First-principles data

dielectric-dependent range-separated hybrid r²SCAN run on Be substitutional at the In site of freestanding single-layer InSe (remark: such values missed their lab check) finished: (0/1+) donor level above the valence band = 1.33 eV, (0/1+) donor level below the conduction band = 1.85 eV, absolute (+1/0) transition level (vacuum level = 0) = -5.62 eV, (1−/0) acceptor level above the valence band = 1.68 eV, (1−/0) acceptor level below the conduction band = 1.50 eV, absolute (0/-1) transition level (vacuum level = 0) = -5.26 eV
r²SCAN with HSE06 band edges + a polaron self-interaction correction run on 2H-AlN, Y incorporated on the Al sublattice (remark: less sure for a partly filled d or f shell; the host's gap may be too narrow) finished: (0/1+) donor level above the valence band = 0.48 eV, (0/1+) donor level below the conduction band = 5.12 eV
DFT-HSE06 run on 2H-MoSe2, Mg in an interstitial position (remark: a charge may not be stable; a lower state may be missing; a less sure level; may be too deep; this method missed its lab check) finished: (1+/2+) double donor level above the valence band = 0.99 eV, (1+/2+) double donor level below the conduction band = 0.42 eV, (0/1+) donor level above the valence band = 1.20 eV, (0/1+) donor level below the conduction band = 0.21 eV
DD-RSH-CAM run on ferroelectric orthorhombic HfO2, Ta in an interstitial position (remark: a lower state may be missing; spin-orbit coupling matters here, and is left out; less sure for a partly filled d or f shell; this method missed its lab check) finished: (3+/4+) transition level above the valence band = 3.89 eV, (3+/4+) transition level below the conduction band = 3.22 eV, (1−/1+) transition level above the valence band = 5.85 eV, (1−/1+) transition level below the conduction band = 1.26 eV
DD-r²SCAN run on GaInO4Zn in #10, Co incorporated on the Ga sublattice, ordered-cation model, N↑ − N↓ equivalent to 3 μB at q = +1 and 4 μB at q = 0 (remark: the spin is unsure) finished: (0/1+) donor level above the valence band = 0.64 eV, (0/1+) donor level below the conduction band = 3.44 eV
rev-vdW-DF2 run on substitutional defect Sn_Te in an unsupported 2H-MoTe2 sheet one monolayer thick (remark: such values missed their lab check) finished: (2−/1−) double acceptor level above the valence band = 1.33 eV, (2−/1−) double acceptor level below the conduction band = -0.23 eV, absolute (-1/-2) transition level (vacuum level = 0) = -3.75 eV
DD-PBE0 on r²SCAN geometries run on interstitial Ga in amorphous Al2O3, mean of per-cell minimum-energy sites (remark: not checked against measurements; a learned potential made the glass) finished: (1+/3+) transition level above the valence band = 3.87 eV
DFT-HSE06 run on CuAu-I ordered As2GaIn in #115, Ga-site vacancy, ordered alloy, ground-state structure in each charge state (remark: not checked against measurements) finished: (3−/2−) triple acceptor level above the valence band = 0.53 eV, pressure coefficient of ε(-2/-3) − EV = -8 meV/GPa, shift per unit pressure of the (-2/-3) trap depth measured from the conduction band edge, EC − ET = 112 meV/GPa
DD-r²SCAN run on beta-Si3N4 in P63/m, interstitial H, net spin 0 μB at charge +1 and 1 μB at charge 0, in a metastable form at charge +1 (remark: one charge is never the lowest (negative U)) finished: (0/1+) donor level above the valence band = 4.02 eV, (0/1+) donor level below the conduction band = 2.94 eV
dielectric-dependent range-separated hybrid r²SCAN run on substitutional defect Ru_W in an unsupported 2H-WSe2 sheet one monolayer thick (remark: a charge is only barely stable; such values missed their lab check) finished: (1+/2+) double donor level above the valence band = 0.09 eV, (1+/2+) double donor level below the conduction band = 2.48 eV, absolute (+2/+1) transition level (vacuum level = 0) = -5.67 eV
DFT-HSE06 run on wurtzite GaN, Ga interstitial, total magnetization (μB): 1 for q = +2, 0 for q = +1 finished: (1+/2+) double donor level above the valence band = 2.03 eV, (1+/2+) double donor level below the conduction band = 1.18 eV
r²SCAN with HSE06 band edges run on BN in #216, Ru incorporated on the B sublattice (remark: less sure for a partly filled d or f shell; a charge may not be stable; the host's gap may be too narrow) finished: (2−/1−) double acceptor level above the valence band = 5.50 eV, (2−/1−) double acceptor level below the conduction band = 0.29 eV
DD-r²SCAN run on 4H-SiC in P63mc, C on Si's site next to interstitial H, on the quasi-cubic site of Si, net spin 1 μB at charge 0 and 0 μB at charge -1 finished: (1−/0) acceptor level above the valence band = 2.80 eV, (1−/0) acceptor level below the conduction band = 0.71 eV
DFT-HSE06 run on alpha-Al2O3 in R-3c, Bi on Al's site (remark: spin-orbit coupling matters here, and is left out; the host's gap may be too narrow) finished: (1+/2+) double donor level above the valence band = 2.49 eV, (1+/2+) double donor level below the conduction band = 5.62 eV, (0/1+) donor level above the valence band = 2.78 eV, (0/1+) donor level below the conduction band = 5.33 eV
DFT-HSE06 run on HfO4Zr in #7, Zr-site vacancy, total magnetization (μB): 1 for q = -1, 0 for q = -2 finished: (2−/1−) double acceptor level above the valence band = 1.86 eV, (2−/1−) double acceptor level below the conduction band = 3.76 eV
dielectric-dependent range-separated hybrid r²SCAN run on substrate-free 1L 2H-MoS2 with one Bi adatom (remark: such values missed their lab check) finished: (0/1+) donor level above the valence band = 1.11 eV, (0/1+) donor level below the conduction band = 1.64 eV, absolute (+1/0) transition level (vacuum level = 0) = -5.54 eV, (1−/0) acceptor level above the valence band = 2.93 eV, (1−/0) acceptor level below the conduction band = -0.18 eV, absolute (0/-1) transition level (vacuum level = 0) = -3.73 eV
DFT-HSE06 run on Al7InN8 in #8, H incorporated on the N sublattice, at the 4b lattice site of an ordered alloy, surrounded by 3 aluminum and 1 indium atoms averaging 1.92 Å from the site (remark: the host's gap may be too narrow) finished: (0/2+) transition level above the valence band = 2.48 eV, (0/2+) transition level below the conduction band = 2.07 eV
DFT-HSE06 run on a vacancy of Se in free-standing monolayer GeSe (puckered) (remark: an unsure charge correction; such values missed their lab check) finished: (1+/2+) double donor level above the valence band = -0.30 eV, (1+/2+) double donor level below the conduction band = 2.21 eV, absolute (+2/+1) transition level (vacuum level = 0) = -5.42 eV, (2−/1−) double acceptor level above the valence band = 1.52 eV, (2−/1−) double acceptor level below the conduction band = 0.38 eV, absolute (-1/-2) transition level (vacuum level = 0) = -3.59 eV
r²SCAN with HSE06 band edges run on zinc-blende AlAs in F-43m, K on Al's site (remark: may be too deep; not converged with the cell's size) finished: (0/1+) donor level above the valence band = 0.27 eV, (0/1+) donor level below the conduction band = 1.82 eV
G0W0@r²SCAN + r²SCAN relaxation energies run on fluorite CaF2, As incorporated on the Ca sublattice (remark: a charge may not be stable; the host's gap may be too narrow; not converged with the cell's size; not checked against measurements) finished: (2−/1−) double acceptor level above the valence band = 8.88 eV
G0W0@r²SCAN + r²SCAN relaxation energies run on cubic SrTiO3 in Pm-3m, Sn on Sr's site (remark: the host's gap is unsure; not converged with the cell's size; not checked against measurements) finished: (0/2+) transition level above the valence band = 1.98 eV
DFT-HSE06 run on interstitial H inside the layer in free-standing monolayer 2H-WS2 (remark: depends on the cell's size; the same atoms are lower as another defect; such values missed their lab check) finished: (1−/0) acceptor level above the valence band = 2.56 eV, (1−/0) acceptor level below the conduction band = -0.20 eV, absolute (0/-1) transition level (vacuum level = 0) = -3.55 eV
r²SCAN+rVV10 run on substitutional P on the Se site in freestanding 1T-ZrSe2 monolayer (remark: a shallow level, mostly set by the cell's size; depends on the cell's size; one charge is never the lowest in HSE06 (negative U); such values missed their lab check) finished: (1−/0) acceptor level above the valence band = 0.17 eV, (1−/0) acceptor level below the conduction band = 0.67 eV, absolute (0/-1) transition level (vacuum level = 0) = -5.82 eV
DFT-HSE06 run on c-Si, substitutional Se atom finished: (1+/2+) double donor level above the valence band = 0.49 eV, (1+/2+) double donor level below the conduction band = 0.65 eV, (0/1+) donor level above the valence band = 0.86 eV, (0/1+) donor level below the conduction band = 0.29 eV; vs expt.: Si (Fd-3m): defect level below the conduction band = 306.7 meV, or 0.3067 eV (for Se, double donor, neutral centre (0/+), isolated, ground state 1s(A1)), defect level below the conduction band = 0.59 eV (for Se, double donor, singly ionized (+/2+), isolated substitutional), defect level below the conduction band = 306.7 meV (for Se, donor, optical ionisation energy), defect level below the conduction band = 0.3 eV (for Se, donor, neutral substitutional Se (B-center), DLTS)